## reduced-density amorphous InGaZnO4 (ρ = 5.53 g cm⁻³), O atom (bonded to 2 Ga and 1 Zn at 1.83 to 1.92 Å), non-defective cell, melt-quench realization 2
r²SCAN with semicore states results
remark: such values missed their lab check; a learned potential made the glass
¹⁷O QCC (C_Q): 6.00 MHz